| compound | space group | case | theory | adsorption energy of whole H2O in RPBE [eV] |
|---|---|---|---|---|
| Hf5CuSb3 | P63/mcm | (10-10) surface plane | RPBE | -0.50 |
| ErAgSn | P63mc | (10-12) surface | RPBE | -0.77 |
| Ti2CN | R-3m | (10-14) surface plane | RPBE | -0.29 |
| AlB2-type tantalum diboride | - | (10-11) surface plane | RPBE | -0.42 |
| MnFeSi | P3m1 | (11-20) surface plane | RPBE | -0.27 |
| ScZrN2 | P4/mmm | (110) surface plane | RPBE | -0.32 |
| Sc3TiN4 | Cmmm | (201) surface plane | RPBE | -0.35 |
| Co2B (dicobalt boride) | I4/mcm | (211) surface plane | RPBE | -0.29 |
| YPt2Zn9 | I41/amd | (110) surface plane | RPBE | -0.68 |